Computed values

Within r2SCAN meta-GGA, FePdNi2 (R3m) (-3% uniaxial strain along [0001], other dimensions held) is found to have an average distance from each atom to its closest neighbor of 2.471 Å, a shortest Pd nearest-neighbour distance of 2.596 Å and a distance from palladium to the furthest atom in its first coordination sphere of 2.606 Å.